With r2SCAN+D3(BJ), we obtain for Te2O3ClF (P1) an electron effective mass m* of 0.71 m_0.

With PBEsol, we obtain for Cd1 Mg1 O6 Sn2 (R3) an electron effective mass m* of 0.22 m_0.